Calculated properties

Crystal & Case & Functional & Remark & Result \\
\hline
aqueous-phase oxidation of the Ge-Ge bond of GeH$_{2}$(OH)-GeH$_{3}$ (Ge cluster model) by H$_{2}$O$_{2}$ + HF & microsolvated by 3 additional waters, 1 M etchant with its components preassociated, oxidation via a stepwise route & PBE0-D3(BJ)/SMD//B3LYP-D4 & this method missed its lab check; ωB97M-V's barriers for Ge and SiGe are far above those from measured etch rates & Gibbs energy of activation at 25 °C taken as the largest increase from the reactants or any preceding minimum 109.6 kJ/mol; common logarithm of the transition-state theory (TST) rate per bond per second with 1 molar pre-associated etchant at 25 °C -6.4 \\
aqueous cleavage of the Si-Si bond of SiH-Si at a corner of a ten-atom cage cut from silicon and capped with H, as on a (111) face (a cluster model of silicon) by water (helped by H3PO4) & 3 further explicit waters, etchant at 1 mol/L, a second alternative to the lowest path found, direct path with no adduct & ωB97M-V/SMD//B3LYP-D4 & this method missed its lab check & Gibbs energy of activation at 25 °C taken as the largest increase from the reactants or any preceding minimum 169.0 kJ/mol \\
aqueous cleavage of the Si-Si bond of Si(NH2)3-SiH3 (a cluster model of silicon-rich nitride) by F⁻ & 3 added explicit waters, c(etchant) = 1 mol/L, along the associative path & r2SCAN-D4/SMD//B3LYP-D4 & this method missed its lab check & Gibbs energy of activation at 25 °C taken as the largest increase from the reactants or any preceding minimum 55.8 kJ/mol; log10 of the per-bond transition state theory rate in s⁻¹ at 25 °C in 1 M etchant 3.0 \\
aqueous Si-N bond scission in Si(NH$_{2}$)F$_{2}$-NHSiH$_{3}$ (a cluster representing silicon nitride) by H$_{3}$PO$_{4}$ in the presence of H$_{3}$O⁺ & 3 extra explicit H2O, [preassociated etchant] = 1 M, associative mechanism & r2SCAN-D4/SMD//B3LYP-D4 & this method missed its lab check; probably overstates the barrier, as another protonated group would leave first; ωB97M-V's Si-N barriers are far below those from measured etch rates & Gibbs energy of activation at 25 °C taken as the largest increase from the reactants or any preceding minimum 53.0 kJ/mol; common logarithm of the transition-state theory (TST) rate per bond per second with 1 molar pre-associated etchant at 25 °C 3.5 \\
aqueous cleavage of the Si-N bond of SiCl(OH)2-NHSiH3 (a cluster model of nitride with leftover Cl) by H3PO4 with H3O⁺ & 3 extra explicit H2O, [preassociated etchant] = 1 M, associative mechanism & LC-ωPBE-D3(BJ)/SMD//B3LYP-D4 & this method missed its lab check; ωB97M-V's Si-N barriers are far below those from measured etch rates & Gibbs energy of activation at 25 °C taken as the largest increase from the reactants or any preceding minimum 32.6 kJ/mol; common logarithm of the transition-state theory (TST) rate per bond per second with 1 molar pre-associated etchant at 25 °C 7.1 \\
H$_{2}$SO$_{5}$-mediated Si–Si oxidation in water at the SiH(OH)-Si edge unit of a Si(100) cluster model (ten-atom Si cage, dangling bonds saturated with hydrogen) & 3 additional explicit waters, 1 M preassociated etchant, alternative (not the lowest) path, one-step oxidation & LC-ωPBE-D3(BJ)/SMD//B3LYP-D4 & this method missed its lab check & Gibbs energy of activation at 25 °C taken as the largest increase from the reactants or any preceding minimum 120.9 kJ/mol \\
aqueous reaction of water with the HfO$_{2}$ model cluster HfF$_{3}$-OHf(OH)$_{3}$ that breaks the Hf–O bond & extra explicit H2O: 3, medium: pure water, reaction: hydrolysis & LC-ωPBE-D3(BJ)/SMD//B3LYP-D4 & this method missed its lab check; the metal has fewer neighbors than in many solids, so may react far more easily than its film; the metal may hold too few waters; ωB97M-V's barriers on metals are below measured ones; forms with a further bridge, which can be much lower, were left out & Gibbs energy of activation at 25 °C taken as the largest increase from the reactants or any preceding minimum 65.6 kJ/mol; base-10 logarithm of the per-bond Eyring rate (s⁻¹) in neat water at 25 °C 1.3 \\
the aqueous cleavage of the Si-O bond of Si(CH3)(OH)2-OSiH3 (a cluster model of a low-k organosilicate) by F⁻ & 6 further explicit waters, etchant at 1 mol/L, associative path & PBE0-D3(BJ)/SMD//B3LYP-D4 & this method missed its lab check & Gibbs energy of activation at 25 °C taken as the largest increase from the reactants or any preceding minimum 60.9 kJ/mol; log10 of the per-bond transition state theory rate in s⁻¹ at 25 °C in 1 M etchant 2.1 \\
reaction in which H$_{2}$SO$_{5}$ oxidizes the Si-Si bond of the silicon model cluster Si(SiH$_{3}$)$_{2}$F-SiH$_{3}$ in water & microsolvated by 3 additional waters, 1 M etchant with its components preassociated, oxidation via a stepwise route & ωB97M-V/SMD//B3LYP-D4 & this method missed its lab check & Gibbs energy of activation at 25 °C taken as the largest increase from the reactants or any preceding minimum 103.1 kJ/mol; common logarithm of the transition-state theory (TST) rate per bond per second with 1 molar pre-associated etchant at 25 °C -5.3 \\
the aqueous cleavage of the Si-O bond of Si(OH)3-OSi(OSiH3)3 (a cluster model of SiO2) by HF2⁻ & 3 further explicit waters, etchant at 1 mol/L, an alternative to the lowest path found, associative path & PBE0-D3(BJ)/SMD//B3LYP-D4 & this method missed its lab check & Gibbs energy of activation at 25 °C taken as the largest increase from the reactants or any preceding minimum 52.6 kJ/mol \\
HO$_{2}$⁻-induced Si–N scission in Si(CH$_{3}$)$_{3}$-NHSiH$_{3}$ (a cluster mimicking SiCN) in aqueous medium via a pathway that preserves the reagent's O–O bond & 3 additional explicit water molecules, 1 M etchant, associative pathway, not the lowest path found & ωB97M-V/C-PCM//B3LYP-D4 & this method missed its lab check; ωB97M-V's Si-N barriers are far below those from measured etch rates & Gibbs energy of activation at 25 °C taken as the largest increase from the reactants or any preceding minimum 99.3 kJ/mol \\
Ge-O bond breaking by HF(aq) plus H$_{3}$O⁺(aq) in SiGe modeled as a GeH(SiH$_{3}$)$_{2}$-OH cluster & 3 extra explicit H2O, [preassociated etchant] = 1 M, associative mechanism & ωB97M-V/C-PCM//B3LYP-D4 & this method missed its lab check; rough, as its top isn't a saddle & Gibbs energy of activation at 25 °C taken as the largest increase from the reactants or any preceding minimum 16.7 kJ/mol; common logarithm of the transition-state theory (TST) rate per bond per second with 1 molar pre-associated etchant at 25 °C 9.9 \\
Si–N bond-breaking reaction between H$_{3}$PO$_{4}$ and Si(OH)$_{3}$-NHSiH$_{3}$ (silicon nitride in the cluster approximation) under aqueous conditions & 2 added explicit waters, c(etchant) = 1 mol/L, along the associative path & r2SCAN-D4/SMD//B3LYP-D4 & this method missed its lab check; ωB97M-V's Si-N barriers are far below those from measured etch rates & Gibbs energy of activation at 25 °C taken as the largest increase from the reactants or any preceding minimum 30.4 kJ/mol; log10 of the per-bond transition state theory rate in s⁻¹ at 25 °C in 1 M etchant 7.5 \\
Ge-O bond breaking in the cluster Ge(GeH$_{3}$)$_{2}$(OH)-OGeH$_{3}$, modelling the native oxide of germanium, by HF in aqueous solution & 3 added explicit waters, c(etchant) = 1 mol/L, along the associative path & ωB97M-V/C-PCM//B3LYP-D4 & this method missed its lab check & Gibbs energy of activation at 25 °C taken as the largest increase from the reactants or any preceding minimum 53.4 kJ/mol; log10 of the per-bond transition state theory rate in s⁻¹ at 25 °C in 1 M etchant 3.4 \\
HCl-mediated Al–P bond scission in the AlP model cluster Al(OH)$_{2}$(H$_{2}$O)-PH$_{2}$ in water & pathway via initial coordination of the entering group to the metal, an alternative to the lowest one located, 3 additional explicit waters, preassembled etchant at 1 mol/L & DLPNO-CCSD(T)/CBS//B3LYP-D4 plus ωB97M-V/SMD solvation & this method missed its lab check; the metal has fewer neighbors than in many solids, so may react far more easily than its film; the metal may hold too few waters; ωB97M-V's barriers on metals are below measured ones & Gibbs energy of activation at 25 °C taken as the largest increase from the reactants or any preceding minimum 54.2 kJ/mol \\
the aqueous cleavage of the Si-O bond of SiF-O at a bridgehead of the cage Si(OSiH2O)3SiH (a cluster model of SiO2) by HF & 3 further explicit waters, etchant at 1 mol/L, associative path & PBE0-D3(BJ)/SMD//B3LYP-D4 & this method missed its lab check & Gibbs energy of activation at 25 °C taken as the largest increase from the reactants or any preceding minimum 60.4 kJ/mol; log10 of the per-bond transition state theory rate in s⁻¹ at 25 °C in 1 M etchant 2.2 \\